| formula | space group | functional | result |
|---|---|---|---|
| ScTaFeCo | P4mm | r2SCAN | net magnetization 0.00 Bohr magnetons per atom |
| rhombohedral FeGaF6 | R-3 | r2SCAN+U shifted to the HSE06 gap | refractive index at 589 nm (E ⊥ c) 1.53; nc(589 nm) 1.54 |